At the r2SCAN+rVV10 level, the reaction Al-O + NH3 → Al-NH2 + H-O of one molecule with one Al-O bond in amorphous Al2SiO5 (at one 1.8 Å bond picked as typical, with the attacked Al bonded to 4 O, and the leaving O to 3 Al at angles of 123° and 127° to the bond, with the molecule beside it, before it reacts) (remark: a learned potential made the glass; other bonds change too) shows a Bader charge of the attacked Al of 2.50 e, a Bader charge of the leaving O of -1.65 e, a Bader charge of the molecule's N of -1.49 e and a Bader charge of the transferred H of 0.45 e.